Simulation summary

v2-sregTM predicts that a thin (0001)-oriented layer of Ru₃Ta (thickness ≈ 9 Å, Rh substituted for the outermost Ru) has a theoretical VBM–CBM gap of 0.00 eV.